First-principles data

monoclinic S (sulfur) in C2/m, under 4.5 GPa pressure by PET-OMat-S (machine-learned potential) => H − H(P3221) 333.6 meV per atom
simple cubic selenium, under 4 GPa pressure by PBE+D4 (remark: doubtful) => H − H(P3221) 41.65 meV per atom